formula	space group	case	theory	result
monoclinic BiY₆Se₃	P2₁/m, #11	-	r2SCAN meta-GGA	atomic volume 28 Å³/atom
orthorhombic Sc₂CaO₄	Pnma, #62	-	HSE06 hybrid DFT	wavenumber of the most intense infrared band (HSE06) 302 cm⁻¹; IR intensity of the strongest mode (HSE06) 2059 km/mol per formula unit; HSE06 total integrated infrared absorption intensity per unit volume 82.73 km/mol per Å³; HSE06-calculated ratio of the strongest infrared line's strength to the summed strength of all lines 30 %; highest Γ-point phonon frequency without LO–TO splitting (HSE06) 699 cm⁻¹
Hg3ZnTe4	I-42m	-	HSE06+D3	calculated smallest direct band-gap energy Eg,dir 0.59 eV; calculated band gap with SOC 0.29 eV; calculated density 7.69 g/cc; energy above the convex hull of competing phases 3 meV atom⁻¹
NbNi6Te2	I4mm	-	r2SCAN meta-GGA	atomic volume 15 Å³/atom
ZrSnTe4	Cmc21	-	HSE06 hybrid DFT	calculated smallest direct band-gap energy Eg,dir 0.56 eV; calculated band gap with SOC 0.38 eV
tetragonal BeAg₃Te₄	I4̄2m, #121	(111) facet	r2SCAN meta-GGA	γ_surf 0.2 J/m²
monoclinic Sn₂Cd₂Sb₃As	C2, #5	interstitial Zn	the study of a defect (r2SCAN+rVV10, against HSE06's band edges)	mid-gap defect formation energy in the most favourable chemical-potential limit 1.36 eV; interstitial formation energy at mid-gap (elemental reference) 0.98 eV
orthorhombic PtGe	-	-	GGA-PBEsol	magnetic moment per atom 0.0 μB/atom
rhombohedral Ga₃Ni₄Mn	R3̄m, #166	(011̄8) facet	r2SCAN meta-GGA	γ_surf 1.4 J/m²
O3-MoLiO₂	-	metal: Li	r2SCAN meta-GGA	onset voltage of reduction relative to lithium 1.66 V; first-step Li uptake capacity 50 mAh/g; anodic limit vs. Li 2.09 V; theoretical Li capacity of the first oxidation plateau 199 mAh/g
cubic Co₁₀MnB₃	Fm3̄m, #225	interstitial F	r2SCAN meta-GGA	ΔV_rel(F_i) 6.3 Å³; M_tot(host cell + one F atom) − M_tot(host cell) 0.27 Bohr magnetons
tetragonal ZnHg₃Se₄	I4̄2m, #121	(001) facet, another cut	r2SCAN meta-GGA	γ_surf 0.6 J/m²
rhombohedral HfMgO₃	R3c, #161	-	r2SCAN meta-GGA	fixed-lattice temperature coefficient of the bandgap dE_g/dT around 300 K using r2SCAN phonons -0.954 meV/K
tetragonal SrCO	I4mm, #107	-	r2SCAN meta-GGA	magnetic moment per atom 0.0 μB/atom
AlV2O4	Fd-3m	-	r2SCAN meta-GGA	magnetic moment per atom 0.0 μB/atom
hexagonal Zr₃AlN₂	P6₃/mmc, #194	(101̄2) facet	r2SCAN meta-GGA	γ_surf 1.9 J/m²
tetragonal CdAs₂	P4₃2₁2, #96	-	r2SCAN meta-GGA	incompressibility 50 GPa
triclinic Nb₂Fe₃Mn₃Li₄O₁₆	P1, #1	-	r2SCAN meta-GGA	calculated density 4.57 g/cc; energy above the convex hull of competing phases 38 meV atom⁻¹; energy of cohesion 5.39 eV atom⁻¹
Cu3PSe4	I-42m	-	r2SCAN+rVV10	calculated density 5.53 g/cc; energy above the convex hull of competing phases -16 meV atom⁻¹; energy of cohesion 3.54 eV atom⁻¹
trigonal Ta₂NiBa₃O₉	P3̄m1, #164	-	r2SCAN+U	incompressibility 154 GPa
tetragonal BiIn₂Ca	P4/mmm, #123	-	r2SCAN+rVV10	atomic volume 27 Å³/atom
ZrTi7(CO3)16	P-1	-	r2SCANh	atomic volume 12 Å³/atom
tetragonal Zr₂BN	I4₁/amd, #141	-	r2SCAN meta-GGA	magnetic moment per atom 0.0 μB/atom
Bi4GeTe6S	P-3m1	(0001) surface	RPBE	DFT (RPBE) adsorption energy for H* 0.72 eV